First-principles data

La2NiP2 (I4/mmm) was studied in PBEsol+DMFT, where its maximum long-time d-shell magnetic moment in the paramagnetic phase equals 0.138 μB, its largest instantaneous d-shell magnetic moment equals 0.978 μB and its ratio of the quasiparticle effective mass to the band mass equals 1.246.

Within PBEsol+DMFT, LaFeCo2 (C2/m) is found to have a maximum long-time d-shell magnetic moment in the paramagnetic phase of 1.915 μB and a largest instantaneous d-shell magnetic moment of 2.417 μB.

cubic RhHfLiGe (F-43m, No. 216) was studied in PBEsol+DMFT, where its maximum long-time d-shell magnetic moment in the paramagnetic phase equals 0.047 μB and its largest instantaneous d-shell magnetic moment equals 1.201 μB.

rhombohedral AlRu (R-3m, No. 166) was studied in PBEsol+DMFT, where its maximum long-time d-shell magnetic moment in the paramagnetic phase equals 0.126 μB, its largest instantaneous d-shell magnetic moment equals 1.410 μB and its ratio of the quasiparticle effective mass to the band mass equals 1.203.

Within PBEsol+DMFT, CoPdNi2 (R3m) (+2.4% biaxial strain in the (0001) plane) is found to have a maximum long-time d-shell magnetic moment in the paramagnetic phase of 1.346 μB, a largest instantaneous d-shell magnetic moment of 1.810 μB and a ratio of the quasiparticle effective mass to the band mass of 2.928.

Within PBEsol+DMFT, NiAl2 (P-3m1) is found to have a maximum long-time d-shell magnetic moment in the paramagnetic phase of 0.044 μB, a largest instantaneous d-shell magnetic moment of 0.946 μB and a ratio of the quasiparticle effective mass to the band mass of 1.120.

monoclinic VSeBr (P2_1/m, No. 11) was studied in PBEsol+DMFT, where its maximum long-time d-shell magnetic moment in the paramagnetic phase equals 1.981 μB and its largest instantaneous d-shell magnetic moment equals 2.444 μB.

tetragonal ordered RuGe0.5Sn0.5 (P4/mmm, No. 123) was studied in PBEsol+DMFT, where its maximum long-time d-shell magnetic moment in the paramagnetic phase equals 0.020 μB, its largest instantaneous d-shell magnetic moment equals 1.440 μB and its ratio of the quasiparticle effective mass to the band mass equals 1.119.

Within PBEsol+DMFT, orthorhombic Co5Cr (Cmmm, No. 65) is found to have a maximum long-time d-shell magnetic moment in the paramagnetic phase of 0.425 μB, a largest instantaneous d-shell magnetic moment of 2.085 μB and a ratio of the quasiparticle effective mass to the band mass of 1.687.

Within PBEsol+DMFT, tetragonal Au4FeSc (P4/mmm, No. 123) is found to have a maximum long-time d-shell magnetic moment in the paramagnetic phase of 2.758 μB and a largest instantaneous d-shell magnetic moment of 2.867 μB.

Within PBEsol+DMFT, VZrCN (I41md) is found to have a maximum long-time d-shell magnetic moment in the paramagnetic phase of 0.530 μB, a largest instantaneous d-shell magnetic moment of 1.846 μB and a ratio of the quasiparticle effective mass to the band mass of 1.520.

Within PBEsol+DMFT, rhombohedral NiFe2Mn (R-3m, No. 166) is found to have a maximum long-time d-shell magnetic moment in the paramagnetic phase of 2.977 μB and a largest instantaneous d-shell magnetic moment of 3.327 μB.

cubic Fe4ZrMg (F-43m, No. 216) was studied in PBEsol+DMFT, where its maximum long-time d-shell magnetic moment in the paramagnetic phase equals 1.289 μB, its largest instantaneous d-shell magnetic moment equals 2.141 μB and its ratio of the quasiparticle effective mass to the band mass equals 2.994.

Within PBEsol+DMFT, cubic AlMn (Pm-3m, No. 221) is found to have a maximum long-time d-shell magnetic moment in the paramagnetic phase of 2.449 μB and a largest instantaneous d-shell magnetic moment of 2.892 μB.

rhombohedral Ru2CO (R3m, No. 160) was studied in PBEsol+DMFT, where its maximum long-time d-shell magnetic moment in the paramagnetic phase equals 0.053 μB and its largest instantaneous d-shell magnetic moment equals 1.627 μB.

Within PBEsol+DMFT, cubic Cu4NiTa (F-43m, No. 216) (using the TaPtCu4 cell parameters) is found to have a maximum long-time d-shell magnetic moment in the paramagnetic phase of 0.073 μB, a largest instantaneous d-shell magnetic moment of 1.025 μB and a ratio of the quasiparticle effective mass to the band mass of 1.095.

tetragonal ZnRu3 (P4/mmm, No. 123) (using the Co3Zn cell parameters) was studied in PBEsol+DMFT, where its maximum long-time d-shell magnetic moment in the paramagnetic phase equals 0.132 μB, its largest instantaneous d-shell magnetic moment equals 1.551 μB and its ratio of the quasiparticle effective mass to the band mass equals 1.189.

Within PBEsol+DMFT, monoclinic NiCoIr2 (C2/m, No. 12) is found to have a maximum long-time d-shell magnetic moment in the paramagnetic phase of 0.834 μB, a largest instantaneous d-shell magnetic moment of 1.645 μB and a ratio of the quasiparticle effective mass to the band mass of 1.759.

tetragonal AgCo2Sc (P4/mmm, No. 123) was studied in PBEsol+DMFT, where its maximum long-time d-shell magnetic moment in the paramagnetic phase equals 0.697 μB, its largest instantaneous d-shell magnetic moment equals 1.506 μB and its ratio of the quasiparticle effective mass to the band mass equals 2.228.

Within PBEsol+DMFT, NbRhCo4 (F-43m) is found to have a maximum long-time d-shell magnetic moment in the paramagnetic phase of 0.566 μB, a largest instantaneous d-shell magnetic moment of 1.743 μB and a ratio of the quasiparticle effective mass to the band mass of 1.792.

WCoPtNi (P-1) was studied in PBEsol+DMFT, where its maximum long-time d-shell magnetic moment in the paramagnetic phase equals 0.248 μB, its largest instantaneous d-shell magnetic moment equals 1.484 μB and its ratio of the quasiparticle effective mass to the band mass equals 1.216.

ZnCoB (P4/nmm) was studied in PBEsol+DMFT, where its maximum long-time d-shell magnetic moment in the paramagnetic phase equals 0.000 μB, its largest instantaneous d-shell magnetic moment equals 1.365 μB and its ratio of the quasiparticle effective mass to the band mass equals 1.169.

tetragonal AlNiSc2 (P4/mmm, No. 123) was studied in PBEsol+DMFT, where its maximum long-time d-shell magnetic moment in the paramagnetic phase equals 0.092 μB, its largest instantaneous d-shell magnetic moment equals 1.030 μB and its ratio of the quasiparticle effective mass to the band mass equals 1.129.

Within PBEsol+DMFT, cubic W3Ti (Fm-3m, No. 225) is found to have a maximum long-time d-shell magnetic moment in the paramagnetic phase of 0.103 μB, a largest instantaneous d-shell magnetic moment of 1.588 μB and a ratio of the quasiparticle effective mass to the band mass of 1.047.

rutile VO2 (P42/mnm) was studied in PBEsol+DMFT, where its maximum long-time d-shell magnetic moment in the paramagnetic phase equals 0.651 μB, its largest instantaneous d-shell magnetic moment equals 1.572 μB and its ratio of the quasiparticle effective mass to the band mass equals 2.025.

FeAu5 (Cmmm) (on the lattice of PdAu5) was studied in PBEsol+DMFT, where its maximum long-time d-shell magnetic moment in the paramagnetic phase equals 2.830 μB and its largest instantaneous d-shell magnetic moment equals 2.897 μB.

trigonal MoZrSe3Te (P3m1, No. 156) ((0001) in-plane biaxial strain of -1%) was studied in PBEsol+DMFT, where its maximum long-time d-shell magnetic moment in the paramagnetic phase equals 0.000 μB, its largest instantaneous d-shell magnetic moment equals 1.785 μB and its ratio of the quasiparticle effective mass to the band mass equals 1.001.

Nb3WO8 (R3m) was studied in PBEsol+DMFT, where its maximum long-time d-shell magnetic moment in the paramagnetic phase equals 0.225 μB, its largest instantaneous d-shell magnetic moment equals 1.492 μB and its ratio of the quasiparticle effective mass to the band mass equals 1.147.

hexagonal SnV4N2O (P-6m2, No. 187) (using the Ti4SnN2O cell parameters) was studied in PBEsol+DMFT, where its maximum long-time d-shell magnetic moment in the paramagnetic phase equals 0.684 μB, its largest instantaneous d-shell magnetic moment equals 1.888 μB and its ratio of the quasiparticle effective mass to the band mass equals 1.721.

Within PBEsol+DMFT, tetragonal Ni2PtY3 (P4/mmm, No. 123) is found to have a maximum long-time d-shell magnetic moment in the paramagnetic phase of 0.068 μB, a largest instantaneous d-shell magnetic moment of 1.007 μB and a ratio of the quasiparticle effective mass to the band mass of 1.151.

Within PBEsol+DMFT, FeZn (Pm-3m) is found to have a maximum long-time d-shell magnetic moment in the paramagnetic phase of 1.871 μB, a largest instantaneous d-shell magnetic moment of 2.307 μB and a ratio of the quasiparticle effective mass to the band mass of 4.220.

Within PBEsol+DMFT, monoclinic FeCaOS (P2_1, No. 4) (+2.4% biaxial (100) strain at constant perpendicular cell length) is found to have a maximum long-time d-shell magnetic moment in the paramagnetic phase of 3.805 μB and a largest instantaneous d-shell magnetic moment of 3.833 μB.